First-principles data

| formula | symmetry | method | mean N Bader volume [Å3] | mean S Bader volume [Å3] | mean F Bader volume [Å3] |
|---|---|---|---|---|---|
| thiazyl fluoride trimer | R-3 | r²SCAN+rVV10 | 15.9 | 12.8 | 15.3 |